| Formula | Symmetry | Functional | Remark | Net moment [μB per atom] |
|---|---|---|---|---|
| InCr(BO<sub>3</sub>)<sub>2</sub> | R-3 | r²SCAN+U+rVV10 | the magnetic order is undecided | 0.30 |
| Hg8Cd7MoTe8S8 | P1 | r²SCAN+rVV10 | - | 0.06 |
| InAsS<sub>3</sub> | Cmc2<sub>1</sub> | optB86b-vdW | - | 0.00 |
| Ba2Ir3O9 | I23 | r2SCAN | - | 0.00 |
| Sr2Ge | Fm-3m | r2SCAN | - | 0.00 |
| Y5ScN6 | C2/m | HSE06 | - | 0.00 |
| MgCdZn<sub>2</sub>Se<sub>4</sub> | I-4 | HSE06 | - | 0.00 |
| GeV<sub>3</sub>O<sub>9</sub> | Cc | r²SCAN+U | the magnetic order is undecided | 0.08 |
| HfPdCu | P4/nmm | r2SCAN | - | 0.00 |
| Li<sub>2</sub>IrGa | F-43m | r2SCAN | - | 0.00 |
| Ba<sub>7</sub>SrCu<sub>24</sub>O<sub>32</sub> | Fmmm | r²SCAN+U | - | 0.00 |
| Zn<sub>3</sub>Al<sub>2</sub>SeS<sub>5</sub> | R3 | r2SCAN | - | 0.00 |
| ordered Bi<sub>2</sub>Se<sub>0.5</sub>S<sub>2.5</sub> | R-3m | r²SCAN+rVV10 | - | 0.00 |
| CaNi<sub>47</sub>Cu<sub>16</sub> | I4/mmm | r2SCAN | - | 0.41 |
| Ca<sub>2</sub>Pt<sub>2</sub>Pb | C2/c | r2SCAN | - | 0.00 |
| tetragonal calcium carbide | - | B3LYP | - | 0.00 |
| HfOsSi | P-62m | r2SCAN | - | 0.00 |
| Mo<sub>5</sub>Cr<sub>4</sub> | I4/mmm | LDA | - | 0.00 |
| Pd<sub>12</sub>Cu<sub>6</sub>Ga | R-3 | r2SCAN | - | 0.00 |
| Hf<sub>3</sub>Ge | Pm-3m | r2SCAN | - | 0.00 |
| ZnTi<sub>4</sub>N<sub>3</sub> | P6<sub>3</sub>/mcm | r2SCAN | - | 0.00 |
| Li2CdGeO4 | Pmn21 | r2SCAN | - | 0.00 |
| Fe<sub>64</sub>AgSi<sub>63</sub> | Pm-3m | PBEsol | - | 0.00 |
| barium germanate | P6<sub>3</sub>/mmc | r²SCAN+rVV10 | - | 0.00 |